Computed values

RPA@r2SCAN run on Ba2Se3 in P-1 (remark: doubtful: it includes the strain energy of another functional's geometry) finished: formation energy = -1.84 eV atom⁻¹
PBEsol run on Sn2FeTe2F2 in P-4m2 finished: formation energy = -0.87 eV atom⁻¹
LDA run on Ge2SnS3Se3 in P3m1 (remark: doubtful: it includes the strain energy of another functional's geometry) finished: formation energy = -0.35 eV atom⁻¹
PBEsol run on Sr2Zn4GeSi3 in P-4m2 finished: formation energy = -0.34 eV atom⁻¹
HSE06 run on Mg3Hg4Se7 in R3m finished: formation energy = -0.78 eV atom⁻¹
r2SCAN+SOC run on epsilon-Au3In (remark: doubtful: it includes the strain energy of another functional's geometry) finished: formation energy = -0.14 eV atom⁻¹
PBEsol run on La3Cd2Sn2 in Immm finished: formation energy = -0.59 eV atom⁻¹
SevenNet-0 (machine-learned potential) run on Cu5Ag5Sn2 in Pmmm finished: formation energy = 0.04 eV atom⁻¹
rev-vdW-DF2 run on TiTaMn4 in F-43m (remark: doubtful: it includes the strain energy of another functional's geometry) finished: formation energy = -0.26 eV atom⁻¹
PBEsol run on Sc3B2N5 in I-4m2 finished: formation energy = -1.04 eV atom⁻¹
MACE-MPA-0 (machine-learned potential) run on TiCoPtZn in I-4m2 finished: formation energy = -0.56 eV atom⁻¹
vdW-DF-cx run on Hf4MoSe8Te2 in P3m1 (remark: doubtful: it includes the strain energy of another functional's geometry) finished: formation energy = -1.04 eV atom⁻¹
PBEsol run on CsAlCl2Br2 in R3m finished: formation energy = -1.30 eV atom⁻¹
LDA run on Ir2PtGa3 in P4/mmm (remark: doubtful: it includes the strain energy of another functional's geometry) finished: formation energy = -0.42 eV atom⁻¹
optPBE-vdW run on Zn4SnSiO8 in P3m1 finished: formation energy = -1.75 eV atom⁻¹
WC run on PdPt2AsTe in P21/m (remark: doubtful: it includes the strain energy of another functional's geometry) finished: formation energy = -0.22 eV atom⁻¹
r2SCAN+D3(BJ) run on C2CdN2Se2 in P21/c finished: formation energy = 0.20 eV atom⁻¹
r2SCAN+rVV10 run on Ge4SF6 in R3 finished: formation energy = -1.81 eV atom⁻¹
HSE06 run on Ir3Zn4 in R-3m finished: formation energy = -0.08 eV atom⁻¹
vdW-DF2 run on CdHgSeTe in Pmm2 finished: formation energy = -0.35 eV atom⁻¹
GAM run on Na2AgBiS4 in P2 (remark: doubtful: it includes the strain energy of another functional's geometry) finished: formation energy = -0.32 eV atom⁻¹
HSE06 run on Fe2TeSeS2 in Pm (remark: doubtful: it includes the strain energy of another functional's geometry) finished: formation energy = -0.07 eV atom⁻¹
PBEsol run on ZrNiAl-type GdPdAl finished: formation energy = -0.86 eV atom⁻¹
LDA run on BeAg2HfS4 in I-42m (remark: doubtful: it includes the strain energy of another functional's geometry) finished: formation energy = -0.80 eV atom⁻¹